Computed values

r²SCAN+rVV10 run on SrSb3 (space group C2/m) finished: nearest-neighbour Sb–Sb distance = 2.85 Å, minimum strontium–antimony bond distance d_min = 3.37 Å